Computed values

Q: What does transition-state theory on optB88-vdW//r2SCAN+rVV10 give for the reaction [C4H10O3P]H* + Hf(NMe2)4 → [C4H10O3P]Hf(NMe2)3* + HNMe2 (Hf(NMe2)4 = tetrakis(dimethylamido)hafnium) at a full inhibitor layer of butylphosphonic acid (bound by BuPO3H2 → PC4H10O3* + ½ H2; 5.4 per nm²), less one molecule per cell, on bare W(110) (1.48 nm² cell, gas at 10 Pa) (remark: not checked against measurements; the reference layer relaxed to a lower form; with estimated vibrations)?
A: The Arrhenius activation energy Ea with the adsorbed state as initial state, T = 250 °C is 1.25 eV, the lg(k/s⁻¹) for the reaction starting from the adsorbed state, 250 °C is -3.6 and the log10 of the reaction probability per impingement at T = 250 °C is -15.1.

Q: What does transition-state theory on ωB97M-V//r2SCAN+rVV10 give for the reaction Ge-H* + SiHCl3 → Ge-Cl* + SiH2Cl2 on Si0.5Ge0.5(100)-(2×1) slab with one H adsorbed on each atom of the surface dimers (1.22 nm² surface unit cell, gas-phase pressure of 10 Pa) (remark: r2SCAN+rVV10 missed its lab check on sticking probabilities; one random arrangement of the alloy)?
A: The Arrhenius activation energy Ea with the adsorbed state as initial state, T = 250 °C is 1.57 eV, the lg(k/s⁻¹) for the reaction starting from the adsorbed state, 250 °C is -2.8, the log10 of the rate constant of the reverse reaction in s⁻¹ at 250 °C is -0.4 and the log10 of the reaction probability per impingement at T = 250 °C is -15.9.

Task: estimate the transition-state theory on HSE06-D3(BJ)//r2SCAN+rVV10 result for the reaction O-H* + AlCl3 → O-AlCl2* + HCl at a full inhibitor layer of (dimethylamino)trimethylsilane (bound by SiMe3(NMe2) + H* → SiC3H9* + C2H7N; 2.8 per nm²), less one molecule per cell, on amorphous SiO2 with 4.1 OH per nm² (1.45 nm² cell, gas at 10 Pa) (remark: not checked against measurements; one patch of a glass that a learned potential made; the slab has a lower form; with estimated vibrations).
Answer: Arrhenius activation energy Ea with the adsorbed state as initial state, T = 250 °C 0.71 eV, lg(k/s⁻¹) for the reaction starting from the adsorbed state, 250 °C 6.2, log10 of the rate constant of the reverse reaction in s⁻¹ at 250 °C 7.6, EA (Arrhenius) for volatile product desorption at 250 °C 0.33 eV, log10 of the desorption rate constant of the gaseous product in s⁻¹ at 250 °C 12.5 and log10 of the reaction probability per impingement at T = 250 °C 0.0

Q: What does transition-state theory on optB88-vdW//r2SCAN+rVV10 give for the reaction Ru(tmm)(CO)3 → Ru(tmm)(CO)2* + CO (Ru(tmm)(CO)3 = tricarbonyl(trimethylenemethane)ruthenium) on (111) face of TiN with a complete fluorine adlayer in the bulk-continuation nitrogen sites (0.93 nm² surface unit cell, gas-phase pressure of 10 Pa) (remark: r2SCAN+rVV10 missed its lab check on sticking probabilities; a higher saddle may lie on the way)?
A: The Arrhenius activation energy Ea with the adsorbed state as initial state, T = 250 °C is 1.75 eV, the lg(k/s⁻¹) for the reaction starting from the adsorbed state, 250 °C is -2.7 and the log10 of the reaction probability per impingement at T = 250 °C is -15.9.